Ba2SrWO6 [Fm-3m] was studied in r²SCAN, where its magnetic moment equals 0.00 μB per atom.